Computed values

WV3C4 [#187], constrained to the WMo3C4 lattice by DFT-PBEsol -> DOS within ~0.2 eV of E_F 1.017 states/eV per atom
Hg2AsI2 [#2], under an applied pressure of 6 GPa by PET-MAD-S 1.6+D3(BJ) (machine-learned potential) -> average volume per atom 27.7 Å³/atom